Formula, Space group, Functional, ρ_calc [g/cm^3], Energy above the convex hull of competing phases [meV/atom], Cohesive energy per atom [eV per atom], DOS at E_F [per eV per atom]
MoPt3P5, P3m1, r²SCAN+rVV10, 9.26, 346, 5.07, 0.30